First-principles data

formula	symmetry	system	theory	remark	result
LiScTi2O6	Pmc21	neutral Li vacancy, 40-atom cell	DD-r2SCANH	-	computed energy gap between occupied and unoccupied states 2.521 eV; total magnetization of the cell 1 μB; maximum local spin moment 0.425 μB
Ga7P2As2Sb3	No. 8	substitutional Ge impurity at the Sb site (Ge(Sb)) (site 1 of 3), 1 of 9 replaced	GGA-PBEsol	-	computed energy gap between occupied and unoccupied states 0.000 eV
AuYOSe	No. 67	substitutional N impurity at the O site (N(O)), 1 of 8 replaced	HSE06 hybrid DFT	-	computed energy gap between occupied and unoccupied states 0.000 eV
TiLaNO2	No. 1	substitutional As impurity at the O site (As(O)) (site 6 of 8), 6.25% As doping	HSE06 hybrid DFT	-	computed energy gap between occupied and unoccupied states 1.108 eV; total magnetization of the cell 1 μB; maximum local spin moment 0.288 μB
LiSr2CuO4	P4/mmm	K substituting for Li, 1 in 4	HSE06 hybrid DFT	-	computed energy gap between occupied and unoccupied states 1.735 eV
germanium selenide (GeSe)	-	substitutional Al impurity at the Ge site (Al(Ge)) in a sheet, 6.25% Al doping	DFT-LDA	-	computed energy gap between occupied and unoccupied states 0.703 eV
Sr2PbO4-type cadmium stannate	-	substitutional Co impurity at the Cd site (Co(Cd)), 1 of 8 replaced	DD-r2SCANH	-	computed energy gap between occupied and unoccupied states 2.659 eV; total magnetization of the cell 3.001 μB; maximum local spin moment 2.774 μB
ThLi2K2S4	No. 12	substitutional Ba impurity at the K site (Ba(K)), 1 of 8 replaced	HSE06 hybrid DFT	-	computed energy gap between occupied and unoccupied states 0.000 eV
carbon (C)	No. 227	Ni on a lattice site (Ni(C)), 1 of 54 replaced	mBJ	-	computed energy gap between occupied and unoccupied states 0.000 eV
Sn4Pb2S3Se3	No. 164	substitutional Te impurity at the Se site (Te(Se)) (next to 6 Sn), 1 of 9 replaced	SOGGA11	-	computed energy gap between occupied and unoccupied states 0.000 eV
Al2Ru	No. 139	substitutional Hf impurity at the Ru site (Hf(Ru)), 1 of 9 replaced	mBEEF	doubtful: the moment doesn't fit the electron count, so bands are partly filled on this k-mesh	computed energy gap between occupied and unoccupied states 0.000 eV
Al4In3AsSb6	No. 8	substitutional Ga impurity at the Al site (Ga(Al)) (site 3 of 4), 1 of 12 replaced	rev-vdW-DF2	-	computed energy gap between occupied and unoccupied states 0.000 eV
KGaSb4	Pnma	Zn substituting for Ga, 1 in 8	HSE06 hybrid DFT	-	computed energy gap between occupied and unoccupied states 0.000 eV
TeP2O6F2	No. 147	neutral F vacancy defect (Vac(F)), periodic cell with 33 atoms	rev-vdW-DF2	-	computed energy gap between occupied and unoccupied states 0.862 eV
Sn4PbMgSe6	No. 10	-	r2SCANh	doubtful	computed energy gap between occupied and unoccupied states 0.129 eV
hexagonal perovskite barium nickelate	-	substitutional Br impurity at the O site (Br(O)), 5.56% Br doping	GGA-PBEsol	-	computed energy gap between occupied and unoccupied states 0.084 eV
Bi2Sr2O2S3	No. 12	substitutional P impurity at the O site (P(O)), 1 of 6 replaced	GGA-PBEsol	-	computed energy gap between occupied and unoccupied states 0.202 eV
nickel orthosilicate spinel	-	substitutional Ag impurity at the Ni site (Ag(Ni)), 1 of 8 replaced	HISS	-	computed energy gap between occupied and unoccupied states 2.350 eV; total magnetization of the cell 15 μB; maximum local spin moment 1.773 μB
Nb5TaP6	No. 5	neutral H interstitial defect (H(i)), periodic cell with 36 atoms	HSE06 hybrid DFT	-	computed energy gap between occupied and unoccupied states 0.000 eV
MoTiSTe3	No. 156	-	DFT-LDA	-	computed energy gap between occupied and unoccupied states 0.033 eV
As5Te7I	P1	Si substituting for As (site 1 of 5), 1 in 10	r2SCAN+D3(BJ)	-	computed energy gap between occupied and unoccupied states 0.000 eV
CrW2Se4Te2	No. 156	substitutional Bi impurity at the Se site (Bi(Se)) (site 1 of 4), 1 of 16 replaced	r2SCAN+rVV10	doubtful: the moment doesn't fit the electron count, so bands are partly filled on this k-mesh	computed energy gap between occupied and unoccupied states 0.000 eV
wolframite-type indium vanadate	-	substitutional Ga impurity at the vanadium site (Ga(V)), 1 of 4 replaced	GW (G0W0@r2SCAN)	-	computed energy gap between occupied and unoccupied states 0.958 eV
MnLiCs2H6	No. 147	neutral He interstitial defect (He(i)), periodic cell with 30 atoms	r2SCANh	-	computed energy gap between occupied and unoccupied states 2.092 eV; total magnetization of the cell 6 μB; maximum local spin moment 2.114 μB